baddeleyite (ZrO₂), substitutional Pb impurity at the Zr site, charge -1, spin 1/2, about C1 symmetry, nucleus: Zr with 7 O at 2.00 to 2.28 Å, 3.95 Å from the atom with the most spin | PBEsol on HSE06 geometries (remark: this charge is never the stable one; the isotropic part is numerically unsure by about 3 MHz; the isotropic part lacks core polarization) | isotropic ⁹¹Zr HFCC -2.62 MHz